{"formula": "Ta2W2SSe7", "sg": "P3m1", "case": "neutral Ta vacancy (site 1 of 2), 48-atom cell, from the pure elements", "xc": "r2SCAN+D3(BJ)", "formation energy [eV]": 4.10}